First-principles data

gallium monoarsenide, chlorine interstitial, q = +1 by HSE06 (remark: from a small supercell, whose images affect the defect strongly; rough, as an atom is too loosely held to be harmonic) -> spring constant for stretching between chlorine and the closest arsenic atom 9.9 eV/Å², spring constant for stretching between chlorine and the closest gallium atom 6.5 eV/Å², radial Cl–As force constant kr (2nd closest neighbouring As atom) 3.0 eV/Å², radial force constant kr between Cl and each of the 2nd to 3rd closest neighbouring Ga atoms 1.2 eV/Å²